First-principles data

Task: estimate the DFT (PBEsol) result for InAlSe2(010) surface (#2) (thickness t = 5.0 Å).
Answer: mean distance to the closest neighbouring atom 2.562 angstrom, vertical distance between the film's topmost and bottommost nuclei 2.998 angstrom and minimum interatomic distance 2.392 angstrom

Task: estimate the r2SCAN meta-GGA result for Sc_Ca in Ca2Zn7Al (#115) (1/8 substitution).
Answer: lattice constant a 4.090 angstrom, cell length c 10.96 angstrom, ⟨dNN⟩ (dopant site, 16-fold coordination) 3.238 angstrom and change in average atomic volume -1.485 %

Task: estimate the r2SCAN meta-GGA result for neutral V_Cu in Sr3Au4Cu2 (#12) (27 atoms per supercell).
Answer: density of states within about 0.4 eV of the Fermi energy 0.374 states/eV per atom

Task: estimate the r2SCAN meta-GGA result for neutral Au_Al in LaAu2AgAl2 (#164) (24 atoms per supercell).
Answer: mean outward NN displacement Δr around the defect 0.055 angstrom and largest host-atom relaxation distance 0.164 angstrom

Q: What does r2SCAN meta-GGA give for neutral Sn_Ge in a sheet of Ge2SnF8 (33 atoms per supercell) (remark: doubtful)?
A: The E_vac − E_CBM is 3.1 eV.

Task: estimate the HSE06 hybrid DFT result for the (111) surface of Sr2Ca6Ir (Fm-3m) (6.5 Å film) (remark: doubtful).
Answer: vacuum work function 2.7 eV

Q: What does GAM give for Zn_Fe in FeCoPdNi (#99) (1/8 substitution)?
A: The density of states within about 0.4 eV of the Fermi energy is 1.100 states/eV per atom, the spin polarisation in the vicinity of the Fermi level is -73.91 %, the total spin magnetic moment of the cell is 44.57 μ_B and the largest local magnetic moment (spin contribution) is 3.044 μ_B.

Q: What does r2SCAN meta-GGA give for neutral V_Ba in BaSrTiSe4 (#11) (relative to the pure elements, supercell of 28 atoms)?
A: The energy of formation is 7.4 eV.

Task: estimate the r²SCAN+rVV10 result for Co_B in BN (#216) (6.25% Co doping).
Answer: total spin magnetic moment of the cell 2 μ_B and largest local magnetic moment (spin contribution) 1.548 μ_B

Task: estimate the HSE06 hybrid DFT result for neutral V_Ge (site 3 of 6) in Ge3Si2 (#44) (30 atoms per supercell).
Answer: calculated maximum bandgap in the neighbourhood of the Fermi energy 0.229 eV and calculated E_LUMO − E_HOMO 0.000 eV
Experiment gives Si0.4Ge0.6 (alloy, amorphous) an optical gap of 1.41 eV (film, hydrogenated alloy).

Q: What does r2SCAN meta-GGA give for Ti2V2CrC5 (#160)?
A: The density of states within about 0.4 eV of the Fermi energy is 0.394 states/eV per atom, the spin polarisation in the vicinity of the Fermi level is 15.59 % and the largest local magnetic moment (spin contribution) is 1.931 μ_B.

Q: What does rev-vdW-DF2 give for Ni3Ge(100) surface (#139) (thickness t = 9.0 Å) (remark: doubtful: it includes the strain energy of another functional's geometry)?
A: The surface formation energy is 2.1 J/m^2.

Q: What does r²SCAN+SOC give for Hg_Ga in Sc3NiGa2Al3 (#157) (1/6 substitution)?
A: The substitution energy E_sub is 0.6 eV.

Q: What does HSE06 hybrid DFT give for K substituting for Ti (15-fold site) in Ti5Sn3 (P63/mcm) (1 in 20)?
A: The density of states within about 0.4 eV of the Fermi energy is 0.508 states/eV per atom.

Q: What does r2SCAN meta-GGA give for Hf3Co2NiSi3 (P3m1)?
A: The formation energy is -0.4 eV atom⁻¹.

Q: What does DFT (PBEsol) give for neutral V_C (site 3 of 3) in TiTaNb2C3 (#160) (28 atoms per supercell)?
A: The density of states within about 0.4 eV of the Fermi energy is 0.410 states/eV per atom.

Task: estimate the DFT (PBEsol) result for a neutral Te-on-Cd antisite in Cd2HgSTe2 (I-4m2) (30-atom cell).
Answer: calculated E_LUMO − E_HOMO 0.000 eV

Task: estimate the r²SCAN+rVV10 result for neutral V_Co in a sheet of CoAlCl6 (32 atoms per supercell).
Answer: vacuum work function 7.6 eV

Task: estimate the HSE06 hybrid DFT result for Mg_V in V (#229) (1/32 substitution).
Answer: density of states within about 0.4 eV of the Fermi energy 1.114 states/eV per atom

Q: What does r2SCAN meta-GGA give for the (10-10) surface of La3ZnIn2 (P-3m1) (14.1 Å film)?
A: The density of states within about 0.2 eV of the Fermi energy is 0.859 states/eV per atom.

Q: What does r2SCAN meta-GGA give for Y2Ag2SeSTe2 (#8)?
A: The average volume per atom is 27 A^3/atom.

Task: estimate the DFT (PBEsol) result for Mg3Y3IrPt2 (P-62m).
Answer: single-crystal elastic constant C33 123.6 GPa, single-crystal elastic constant C44 40.37 GPa, Poisson's ratio (Voigt–Reuss–Hill average) 0.348, polycrystalline longitudinal sound velocity 4.060 km s⁻¹, S-wave velocity of the polycrystalline material 1.959 km s⁻¹ and Debye temperature from elastic constants 239.3 K

Task: estimate the HSE06 hybrid DFT result for Ir2ZnAl(110) surface (#225) (thickness t = 6.3 Å) (remark: doubtful).
Answer: density of states within about 0.2 eV of the Fermi energy 0.357 states/eV per atom

Task: estimate the HSE06 hybrid DFT result for a neutral Al-on-Cu antisite (next to 6 Al, 4 Cu and 2 Ni) in NiCu5Al4 (Cm) (30-atom cell, from the pure elements) (remark: doubtful: it includes the strain energy of another functional's geometry).
Answer: energy of formation 0.1 eV

Task: estimate the HSE06 hybrid DFT result for La_Ca (next to 4 Au and 3 Pt) in Ca2PtAu (#38) (1/12 substitution).
Answer: density of states within about 0.4 eV of the Fermi energy 0.333 states/eV per atom

Q: What does HSE06 hybrid DFT give for the (100) surface of Ag2SnS2Te (Cmc21) (6.1 Å film)?
A: The ionization energy is 6.1 eV.

Task: estimate the r2SCAN meta-GGA result for NiHfAs2 (#62).
Answer: average volume per atom 17 A^3/atom

Q: What does r2SCAN meta-GGA give for a (0001) thin film of Mg4PdAu2 (~15 Å thick, indexed on the ordered crystal's axes, outermost Mg replaced by Ag)?
A: The density of states within about 0.2 eV of the Fermi energy is 0.350 states/eV per atom.

Task: estimate the r2SCAN meta-GGA result for Ni substituting for Si in Mn3Si (Fm-3m) (1 in 8) (remark: doubtful: the cells may be in different spin or electronic states, so their differences needn't come from the stated change).
Answer: density of states within about 0.4 eV of the Fermi energy 0.610 states/eV per atom, spin polarisation in the vicinity of the Fermi level 38.82 %, total spin magnetic moment of the cell 56.18 μ_B and largest local magnetic moment (spin contribution) 3.266 μ_B

Q: What does GAM give for H_O (site 1 of 5) in triclinic CaGe2O5 (1/20 substitution) (remark: doubtful: it includes the strain energy of another functional's geometry)?
A: The substitution energy E_sub is 3.7 eV.

Q: What does r2SCAN meta-GGA give for Mg7PbS4Se2Te2 (I4mm)?
A: The formation energy is -1.2 eV atom⁻¹.

Task: estimate the DFT (PBEsol) result for Sc4RuZn (#123).
Answer: single-crystal elastic constant C44 49.84 GPa, Poisson's ratio (Voigt–Reuss–Hill average) 0.261, polycrystalline longitudinal sound velocity 5.322 km s⁻¹, S-wave velocity of the polycrystalline material 3.026 km s⁻¹ and Debye temperature from elastic constants 371.3 K